At the harmonic transition-state theory on optB88-vdW//rev-vdW-DF2 level, the Ru(10-15) surface reaction cyclo[CH2CH2CH2CHCHCH]* → 1,3-cyclohexadiene* + H* (chd: 1,3-cyclohexadiene) (remark: the same calculation in rev-vdW-DF2 missed its lab check on barriers) shows a lg(k_fwd/s⁻¹) at 200 °C of 11.2, a lg(k_fwd/s⁻¹) at 300 °C of 11.6, a lg(k_fwd/s⁻¹) at 400 °C of 11.8 and a log10(k_rev/s⁻¹) at 300 °C, per site at unit coverages of 6.8.